Sn3HgPb2Se6 (C2/m, monoclinic), -1% uniaxial strain along [010] | DFT-r2SCAN | strain energy: 0.494 meV atom⁻¹ | uniaxial stress (tension positive): -0.497 GPa
Lu4Sr3O9 (R3, rhombohedral) | DFT-r2SCAN | average electronic part of the relative permittivity: 3.730 | long-wavelength refractive index n_∞ averaged over polarisation directions: 1.931 | optical birefringence (extraordinary minus ordinary): 0.029
NiIrMnMo (Pmmm, orthorhombic) | r2SCAN+rVV10 (remark: doubtful) | volume per atom: 13.1 Å^3/atom
MoHf2N3 (Immm, orthorhombic) | DFT (LDA) (remark: doubtful: it includes the strain energy of another functional's geometry) | formation energy per atom: -1.68 eV atom⁻¹